Calculated properties

| compound | space group | theory | Y 4d electron count per atom (filled states) | occupied Y 4d band centre relative to EF [eV] | Ir 5d electron count per atom (filled states) | occupied Ir 5d band centre relative to EF [eV] | Al 3p electron count per atom (filled states) | occupied Al 3p band centre relative to EF [eV] |
|---|---|---|---|---|---|---|---|---|
| Y3IrAl3GeSi | P-6 | DFT (r2SCAN) | 2.2 | -2.85 | 8.1 | -3.26 | 2.2 | -3.77 |